Computed values

At the AM05 level, the mercury cadmium tin telluride HgCd2Sn2Te5 (space group Imm2) (remark: doubtful) shows a density of states N(E) averaged over approximately EF ± 0.2 eV of 0.279 states/eV per atom.